Calculated properties

- gaseous IrFCl2, name: dichlorofluoroiridium: G0W0@ωB97X-D3(BJ)//ωB97X-D3(BJ) (remark: not checked against measurements) binding energy of occupied level 1 counted down from the HOMO, degenerate levels counted once 9.9 eV, binding energy of occupied level 2 counted down from the HOMO, degenerate levels counted once 10.2 eV, binding energy of occupied level 3 counted down from the HOMO, degenerate levels counted once 10.5 eV, binding energy of occupied level 4 counted down from the HOMO, degenerate levels counted once 10.6 eV, binding energy of occupied level 5 counted down from the HOMO, degenerate levels counted once 10.9 eV, binding energy of occupied level 6 counted down from the HOMO, degenerate levels counted once 10.9 eV
- gaseous BCl2(OSiH3), name: dichloro(siloxy)borane: G0W0@ωB97X-D3(BJ)//ωB97X-D3(BJ) binding energy of occupied level 1 counted down from the HOMO, degenerate levels counted once 11.8 eV, binding energy of occupied level 2 counted down from the HOMO, degenerate levels counted once 12.2 eV, binding energy of occupied level 3 counted down from the HOMO, degenerate levels counted once 12.4 eV, binding energy of occupied level 4 counted down from the HOMO, degenerate levels counted once 12.6 eV, binding energy of occupied level 5 counted down from the HOMO, degenerate levels counted once 12.7 eV, binding energy of occupied level 6 counted down from the HOMO, degenerate levels counted once 13.3 eV
- gaseous SiEtCl, name: chloro(ethyl)silicon: G0W0@ωB97X-D3(BJ)//ωB97X-D3(BJ) binding energy of occupied level 1 counted down from the HOMO, degenerate levels counted once 8.9 eV, binding energy of occupied level 2 counted down from the HOMO, degenerate levels counted once 11.7 eV, binding energy of occupied level 3 counted down from the HOMO, degenerate levels counted once 12.2 eV, binding energy of occupied level 4 counted down from the HOMO, degenerate levels counted once 13.1 eV, binding energy of occupied level 5 counted down from the HOMO, degenerate levels counted once 13.6 eV, binding energy of occupied level 6 counted down from the HOMO, degenerate levels counted once 14.9 eV
- gaseous ZrF(NMe2), name: (dimethylamido)fluorozirconium: G0W0@ωB97X-D3(BJ)//ωB97X-D3(BJ) (remark: not checked against measurements; a ground state's spin is unsure) binding energy of occupied level 1 counted down from the HOMO, degenerate levels counted once 6.4 eV, binding energy of occupied level 2 counted down from the HOMO, degenerate levels counted once 6.6 eV, binding energy of occupied level 3 counted down from the HOMO, degenerate levels counted once 8.9 eV, binding energy of occupied level 4 counted down from the HOMO, degenerate levels counted once 11.4 eV, binding energy of occupied level 5 counted down from the HOMO, degenerate levels counted once 13.5 eV, binding energy of occupied level 6 counted down from the HOMO, degenerate levels counted once 13.9 eV
- gaseous Mo(CO)5(OH2), name: aquapentacarbonylmolybdenum: G0W0@ωB97X-D3(BJ)//ωB97X-D3(BJ) (remark: not checked against measurements) binding energy of occupied level 1 counted down from the HOMO, degenerate levels counted once 7.6 eV, binding energy of occupied level 2 counted down from the HOMO, degenerate levels counted once 8.0 eV, binding energy of occupied level 3 counted down from the HOMO, degenerate levels counted once 13.5 eV, binding energy of occupied level 4 counted down from the HOMO, degenerate levels counted once 13.6 eV, binding energy of occupied level 5 counted down from the HOMO, degenerate levels counted once 14.6 eV, binding energy of occupied level 6 counted down from the HOMO, degenerate levels counted once 15.0 eV
- gaseous BMe3(SMe2), name: (dimethyl sulfide)trimethylboron: G0W0@ωB97X-D3(BJ)//ωB97X-D3(BJ) binding energy of occupied level 1 counted down from the HOMO, degenerate levels counted once 9.7 eV, binding energy of occupied level 2 counted down from the HOMO, degenerate levels counted once 10.0 eV, binding energy of occupied level 3 counted down from the HOMO, degenerate levels counted once 11.8 eV, binding energy of occupied level 4 counted down from the HOMO, degenerate levels counted once 12.6 eV, binding energy of occupied level 5 counted down from the HOMO, degenerate levels counted once 12.7 eV, binding energy of occupied level 6 counted down from the HOMO, degenerate levels counted once 13.6 eV
- gaseous Mo(NtBu)2(NMe2)2, name: bis(tert-butylimido)bis(dimethylamido)molybdenum: G0W0@ωB97X-D3(BJ)//ωB97X-D3(BJ) (remark: not checked against measurements) binding energy of occupied level 1 counted down from the HOMO, degenerate levels counted once 7.2 eV, binding energy of occupied level 2 counted down from the HOMO, degenerate levels counted once 8.2 eV, binding energy of occupied level 3 counted down from the HOMO, degenerate levels counted once 8.5 eV, binding energy of occupied level 4 counted down from the HOMO, degenerate levels counted once 9.7 eV, binding energy of occupied level 5 counted down from the HOMO, degenerate levels counted once 10.0 eV, binding energy of occupied level 6 counted down from the HOMO, degenerate levels counted once 11.4 eV
- gaseous PtCl2(PMe3), name: dichloro(trimethylphosphine)platinum: G0W0@ωB97X-D3(BJ)//ωB97X-D3(BJ) (remark: not checked against measurements) binding energy of occupied level 1 counted down from the HOMO, degenerate levels counted once 8.4 eV, binding energy of occupied level 2 counted down from the HOMO, degenerate levels counted once 9.0 eV, binding energy of occupied level 3 counted down from the HOMO, degenerate levels counted once 9.2 eV, binding energy of occupied level 4 counted down from the HOMO, degenerate levels counted once 10.4 eV, binding energy of occupied level 5 counted down from the HOMO, degenerate levels counted once 10.5 eV, binding energy of occupied level 6 counted down from the HOMO, degenerate levels counted once 10.8 eV